1. NiAs-type AlAs, +1% strain applied along the [0001] axis: r2SCAN D(E) averaged from about 0.2 eV below to about 0.2 eV above E_F 0.174 states/eV per atom, mean Fermi velocity ⟨v_F⟩ 6.728 10⁵ m/s, strain energy 0.796 meV/atom, σ_uniaxial (tensile > 0) 1.150 GPa